| compound | symmetry | system | functional | remark | e²qQ/h for ¹⁷O [MHz] | spin density integrated over the atom's Voronoi cell [electrons] |
|---|---|---|---|---|---|---|
| Hf1 O2 | Pca2_1, #29 | Zr-Y pair (ZrHf–YHf), charge 0, spin 1/2, about C1 symmetry, nucleus: O with 3 Hf at 2.13 to 2.25 Å and 1 O at 2.35 Å, with the most spin | r2SCAN on HSE06 geometries | the electron may be partly the host's own | -7.79 | 0.519 |